Simulation summary

Formula  Symmetry  System  Theory  Result
Ti4HgPbC2  P-6m2  -1% biaxial strain in the (11-20) plane  PBEsol  cell length a 3.117 angstrom; length of lattice vector c 13.74 angstrom; mass density 8.886 g/cm³; average nearest-neighbor distance 2.315 angstrom; minimum first-shell coordination distance d_min of Pb 2.975 angstrom; maximum distance from Pb to its first-shell neighbors 3.153 angstrom
ordered In0.5Ga0.5AlSe3  Cm  +2.4% equibiaxial strain in (001)  r2SCAN  cell length a 17.23 angstrom; unit cell dimension b 3.895 angstrom; length of lattice vector c 10.86 angstrom; mass density 4.008 g/cm³; average nearest-neighbor distance 2.438 angstrom; minimum first-shell coordination distance d_min of Se 2.342 angstrom
ordered Ba0.5Sr0.5TiO3  Amm2  +0.5% [100] uniaxial strain  PBEsol  cell length a 7.883 angstrom; unit cell dimension b 5.580 angstrom; length of lattice vector c 5.592 angstrom; mass density 5.626 g/cm³; average nearest-neighbor distance 2.066 angstrom; minimum first-shell coordination distance d_min of Ba 2.745 angstrom
Ba2Bi  I4/mmm  -1% equibiaxial strain in (001)  PBE  cell length a 5.319 angstrom; length of lattice vector c 19.40 angstrom; mass density 5.853 g/cm³; average nearest-neighbor distance 3.649 angstrom; minimum first-shell coordination distance d_min of Ba 3.612 angstrom; maximum distance from Ba to its first-shell neighbors 4.648 angstrom